Crystal & Symmetry & Case & Theory & Remark & Result \\
\hline
SnGe$_{3}$ & P2/m & - & PET-OMat-S (machine-learned potential) & - & formation energy 0.05 eV/atom \\
Cd8S3Se5 & P3m1 & Br substituting for Se (site 2 of 5), 1 in 15 & r2SCAN meta-GGA & - & substitution energy 0.73 eV \\
trigonal BaSi$_{2}$ & - & neutral Au interstitial, barium-rich, 27 atoms/cell & r2SCAN meta-GGA & - & formation energy 1.43 eV \\
Mo2VO6 & P42/mnm & - & DFT (PBEsol) & doubtful & volume 10.4 Å³/atom \\
Pb$_{5}$S$_{2}$SeTe$_{2}$ & C2/m & - & PET-OMAD-S (machine-learned potential) & - & volume 29.2 Å³/atom \\
Zn$_{2}$Cd$_{2}$MgO$_{5}$ & Cm & - & TASK & - & calculated widest gap near the Fermi level 1.697 eV; calculated gap between filled and empty levels 1.697 eV \\
Ni$_{4}$PtZr & F$\bar{4}$3m & neutral Ni on the Pt site, 24-atom supercell, elemental reference states & HSE06 hybrid DFT & doubtful: it includes the strain energy of another functional's geometry & formation energy 1.46 eV \\
MgCd3SeTe3 & P3m1 & (11-20) surface, 4.5 Å film & r2SCAN meta-GGA & - & surface energy 0.25 J/m2 \\
Y$_{8}$GeSe$_{3}$S$_{3}$ & R$\bar{3}$m & neutral Se vacancy, calculated in a cell of 30 atoms & r2SCAN meta-GGA & - & mean outward shift of the defect site's first shell of neighbours -0.052 Å; largest shift of a host atom 0.071 Å \\
La$_{2}$CaSbN & P4/mmm & neutral O interstitial, calculated in a cell of 30 atoms & r2SCAN meta-GGA & - & density of states within about 0.4 eV of the Fermi level 0.605 states/eV per atom \\
Cu$_{2}$Cr$_{4}$CN & Pmm2 & - & DFT-LDA & doubtful: it includes the strain energy of another functional's geometry & formation energy -0.09 eV/atom \\
NiHfGe & F$\bar{4}$3m & neutral native Ni interstitial, 24-atom supercell, elemental reference states & HSE06 hybrid DFT & doubtful: it includes the strain energy of another functional's geometry & formation energy 0.71 eV \\
SrLi$_{2}$O$_{2}$ & P$\bar{3}$m1 & - & DFT (PBEsol) & - & elastic constant C44 63.48 GPa; Poisson's ratio (Hill average) 0.238; longitudinal speed of sound in a polycrystal 6.448 km/s; transverse speed of sound in a polycrystal 3.783 km/s; elastic Debye temperature 547.3 K \\
Al$_{2}$CoTa & P4/mmm & neutral Al vacancy, calculated in a cell of 32 atoms & optB88-vdW & - & density of states within about 0.4 eV of the Fermi level 0.482 states/eV per atom \\
NbTa$_{3}$B$_{4}$ & Pm$\bar{3}$m & - & HSE06 hybrid DFT & - & bulk modulus 265 GPa \\
(11$\bar{2}$0) TlRbS surface & P3m1 & 6.4 Å thick film & r2SCAN+D3(BJ)-ATM & - & electron affinity 2.15 eV \\
Ir2AuZn3 & P4/mmm & (110) surface, 4.4 Å film & HISS & - & calculated band gap 0.00 eV \\
C11b Cr2Al & I4/mmm & Zn substituting for Cr, 1 in 18 & r2SCAN meta-GGA & - & density of states within about 0.4 eV of the Fermi level 0.688 states/eV per atom \\
Ba2CuGeSi2 & Fmmm & neutral Si vacancy, 24-atom cell, from the pure elements & r2SCAN meta-GGA & - & formation energy 1.94 eV \\
Ga$_{2}$Ni$_{2}$Ca & P4/nmm & - & rev-vdW-DF2 & doubtful: it includes the strain energy of another functional's geometry & formation energy -0.47 eV/atom \\
(100) AuRbSeS$_{2}$ surface & C2/c & 12.1 Å thick film & r2SCAN meta-GGA & - & surface energy 0.18 J/m2 \\
(010) Zn$_{4}$Ca$_{3}$ surface & Immm & 6.6 Å thick film & r2SCAN+rVV10 & - & calculated band gap 0.00 eV \\
(0001) Al$_{2}$Zn$_{2}$Pd$_{3}$ surface & R$\bar{3}$m & 13.6 Å thick film & WC & doubtful: it includes the strain energy of another functional's geometry & surface energy 1.45 J/m2 \\
CsAsH & C2/m & - & MS0 & doubtful: it includes the strain energy of another functional's geometry & formation energy -0.40 eV/atom \\